- (111) face of bare copper, ordered monolayer of the thiol C18H38S (R-SH → RS* + ½ H2, R = octadecyl), molecular coverage 4.55 nm⁻², 1 per periodic cell: rev-vdW-DF2 (remark: not checked against measurements) bare-surface work function Φ0 5.09 eV
- amorphous InGaZnO4 cooled from the melt at 3 K/ps, In atom (neighbours O at 2.04, 2.07, 2.11 and 2.11 Å; nearest metal Zn at 3.16 Å; 3.92 Å from the defect) at an O vacancy (charge +2; the missing O was bonded to 3 Ga; nearest metals Ga at 1.7 Å, Ga at 2.1 Å, Ga at 2.7 Å, Ga at 2.7 Å and In at 3.3 Å): LAK ΔSCF on r²SCAN geometries (remark: not checked against measurements; a learned potential made the glass; includes a lasting rearrangement of the glass; without the cell's charged background, about 0.2 eV higher per unit of positive charge) In 3d chemical shift in binding energy, referenced to the average of all In sites in the defect-free film 0.22 eV
- Si2CN4 (Aea2), interstitial Mg, with the pure elements as reservoirs: HSE06 (remark: a lower state may be missing; not checked against measurements) defect formation energy E^f for a mid-gap Fermi level 1.01 eV, lowest-formation-energy charge state at midgap 2 e, formation energy at the VBM for charge state +2 -4.80 eV, formation energy at the VBM for charge state +1 -1.63 eV, formation energy at the VBM for charge state 0 1.69 eV
- wurtzite Al0.67Sc0.33N with Mg on 6.25% of the cation sites and compensating vacancies on 2.08% of the N sites, stress-free, one quasi-random Al29Sc16Mg3N47 cell, uniform polarization reversal through the layered hexagonal structure: GGA-PBEsol Psp (half the switching charge along c) 100.8 μC cm⁻²
- amorphous Al2O3 with 7.2 OH/nm², reaction OH* + BuCCH → C6H9* + H2O (BuCCH = 1-hexyne), at a gas pressure of 10 Pa, in a 1.11 nm² simulation cell: transition-state theory on r²SCAN+rVV10 (remark: this method missed its lab check on sticking probabilities; includes a surface proton's move; one patch of a glass that a learned potential made; the slab has a lower form) log10(r_net / s⁻¹) per site at 150 °C, competing reactions neglected -13.2, log10(r_net / s⁻¹) per site at 250 °C, competing reactions neglected -10.3, log10(r_net / s⁻¹) per site at 350 °C, competing reactions neglected -8.3, log10(r_net / s⁻¹) per site at 450 °C, competing reactions neglected -6.9
- reaction TiCpCl3(g) + 9/2 [AlH(CH3)2]2(g) → TiAl(s) + AlCp(g) + 6 Al(CH3)3(g) + AlCl3(g) + 9/2 H2(g): rev-vdW-DF2 (remark: this method missed its lab check, putting depositions too far uphill) reaction energy (electronic) 4.65 eV, ΔG at 200 °C with each gas at 1 bar -0.51 eV, ΔG at 300 °C with each gas at 1 bar -1.49 eV, ΔG at 400 °C with each gas at 1 bar -2.47 eV
- the reaction MoNI3* + H* → MoNI2* + HI* on Mo/N-terminated β-Mo2N(001): harmonic transition-state theory on RPBE//rev-vdW-DF2 (remark: the program warned about an electronic state; the barrier may be far too high, as the path may not begin at the reactant's lowest pose; no saddle, and the path may rise further) common logarithm of the rate constant of the forward reaction in s⁻¹ per site, at 200 °C and unit coverages -18.3, common logarithm of the rate constant of the forward reaction in s⁻¹ per site, at 300 °C and unit coverages -13.1, common logarithm of the rate constant of the forward reaction in s⁻¹ per site, at 400 °C and unit coverages -9.4, log10(k_rev/s⁻¹) at 300 °C, per site at unit coverages 1.7
- CH3CHC adspecies on the Si-terminated (011) surface of IrSi (cell axes b < a < c): rev-vdW-DF2 minimum adsorbate–surface C–Ir distance 1.97 Å, minimum adsorbate–surface C–Si distance 2.06 Å, d_max(C-C) within the adsorbate 1.51 Å, max. C-H bond length (adsorbate) 1.11 Å
- the gas-phase dissociative ionization e⁻ + WOBr4 → WOBr3⁺ + Br + 2 e⁻: ωB97M-V//ωB97X-D3(BJ) (remark: not checked against measurements) thermochemical threshold Eth(0 K) 9.82 eV
- layer of atomic H on the Mo(110) surface, H coverage of 10.7 atoms/nm²: RPBE on rescaled rev-vdW-DF2 geometries (remark: the same calculation in rev-vdW-DF2 missed its lab check on pure metals) mean adsorption energy per H atom (H taken from gaseous ½ H2, negative if exothermic) -0.57 eV
- C adsorbed on Al/Ni-terminated NiAl(110), C areal density 1.4 nm⁻², minimum-energy site: rev-vdW-DF2 perpendicular height of carbon measured from the outermost atoms of the clean surface 0.30 Å, C–Ni nearest-neighbour distance 1.82 Å, C–Al nearest-neighbour distance 2.05 Å, Bader effective charge of C -1.76 e
- Y-doped wurtzite Al0.83Sc0.17N with Y on 8.33% of cation sites, unstressed, one Al36Sc8Y4N48 SQS, uniform polarity inversion across the flat-layer hexagonal state: HSE06 on r²SCAN+rVV10 geometries (remark: not checked against measurements) ferroelectric switching barrier 149.2 meV per formula unit